DFT results

[r2SCAN+D3(BJ)] Cs4Cu2SbBi (Amm2), neutral Sb on the Bi site, 32-atom host supercell, chemical potentials taken from the elemental phases: formation enthalpy = -0.37 eV
[LDA] InGa3N4 (I-42m), neutral interstitial F, 32-atom host supercell, chemical potentials taken from the elemental phases (remark: doubtful: it includes the strain energy of another functional's geometry): formation enthalpy = 0.43 eV
[GGA-PBEsol] Sc3NbO (Pm-3m), neutral Nb on the Sc site, 40-atom host supercell, chemical potentials taken from the elemental phases: formation enthalpy = 0.26 eV
[HSE] TiPt4Ni3Si8 (Pm), neutral Ti on the Ni site (site 2 of 3), 32-atom host supercell, chemical potentials taken from the elemental phases (remark: doubtful: it includes the strain energy of another functional's geometry): formation enthalpy = 0.04 eV
[TPSS] MgHfNi4 (F-43m), neutral missing Ni atom, 24-atom host supercell, chemical potentials taken from the elemental phases (remark: doubtful: it includes the strain energy of another functional's geometry): formation enthalpy = 2.12 eV
[rVV10] Sn2OF2 (C2/m), neutral missing O atom, 30-atom host supercell, chemical potentials taken from the elemental phases: formation enthalpy = 3.96 eV
[GGA-PBEsol] PbCd5S3Se3 (Cm), neutral missing Cd atom (site 3 of 5), 36-atom host supercell, chemical potentials taken from the elemental phases: formation enthalpy = 2.86 eV
[rVV10] Zr2Br3Cl3 (P-62m), neutral Zr on the Br site, 24-atom host supercell, chemical potentials taken from the elemental phases: formation enthalpy = 4.98 eV